Within r2SCAN meta-GGA, TiAgCuSn (F-43m) (on the lattice of TiRhCuSn) is found to have a mean distance to the closest neighbouring atom of 2.714 Å and an average Ag-site bond length (8 nearest neighbors) of 2.714 Å.
ordered AlAs0.2Sb0.8 (R3m) (+0.75% shear strain between [0001] and [11-20]) was studied in HSE06 hybrid DFT, where its mean distance to the closest neighbouring atom equals 2.603 Å, its minimum first-shell distance around As equals 2.471 Å and its largest As–ligand distance in the first coordination shell equals 2.582 Å.
Sr2PbO4 (I4/mmm) (on the lattice of Sr2GeO4) was studied in r2SCAN meta-GGA, where its mean distance to the closest neighbouring atom equals 2.065 Å and its average Pb-site bond length (6 nearest neighbors) equals 1.986 Å.
AlGa2InP4 (P-42m) (+1% biaxial strain in the (001) plane, other dimensions held) was studied in r2SCAN meta-GGA, where its mean distance to the closest neighbouring atom equals 2.410 Å, its minimum first-shell distance around In equals 2.527 Å and its largest In–ligand distance in the first coordination shell equals 2.527 Å.
Within r2SCAN meta-GGA, Ga2In3AsSb4 (R3m) (-2.25% uniaxial strain along [0001], other dimensions held) is found to have a mean distance to the closest neighbouring atom of 2.647 Å, a minimum first-shell distance around In of 2.686 Å and a largest In–ligand distance in the first coordination shell of 2.807 Å.
SnPb2Se3 (Immm) (on the lattice of Pb2SnS3) was studied in DFT (PBEsol), where its mean distance to the closest neighbouring atom equals 2.894 Å and its average Se-site bond length (6 nearest neighbors) equals 2.928 Å.
FeInF6 (P-1) (-1.5% uniaxial strain along [11-20], other dimensions held) was studied in HSE06 hybrid DFT, where its mean distance to the closest neighbouring atom equals 1.949 Å, its minimum first-shell distance around F equals 1.929 Å and its largest F–ligand distance in the first coordination shell equals 2.080 Å.
Within r2SCAN meta-GGA, ZnHfO3 (R3c) (on the lattice of ZnGeO3) is found to have a mean distance to the closest neighbouring atom of 1.894 Å and an average Hf-site bond length (6 nearest neighbors) of 2.009 Å.
Within r2SCAN meta-GGA, Sn5GeSi3C (Cm) (-4.5% biaxial strain in the (001) plane, other dimensions held) is found to have a mean distance to the closest neighbouring atom of 2.330 Å, a minimum first-shell distance around Si of 2.314 Å and a largest Si–ligand distance in the first coordination shell of 2.561 Å.
TlNa2SbSe4 (I-42m) (on the lattice of Na2TlPSe4) was studied in r2SCAN meta-GGA, where its mean distance to the closest neighbouring atom equals 2.670 Å and its average Sb-site bond length (4 nearest neighbors) equals 2.476 Å.
SO2 (P212121) (+3% shear strain between [001] and [010]) was studied in HSE06+D3, where its mean distance to the closest neighbouring atom equals 1.423 Å, its minimum first-shell distance around S equals 1.422 Å and its largest S–ligand distance in the first coordination shell equals 1.425 Å.
InNiRhHg (F-43m) (on the lattice of MgRhNiIn) was studied in r2SCAN meta-GGA, where its mean distance to the closest neighbouring atom equals 2.693 Å and its average Hg-site bond length (8 nearest neighbors) equals 2.693 Å.